DFT results

F/O/Ir(111) with θ_O = 0.25 ML (fcc, 2×2) and 7.9 F nm⁻², 1.02 nm² cell / rev-vdW-DF2//r²SCAN+rVV10 (remark: a rebuilt layer, which a real surface needn't reach; r2SCAN+rVV10 missed its lab check on level shifts) / work function Φ 7.91 eV / modification-induced work function change, ΔΦ 2.06 eV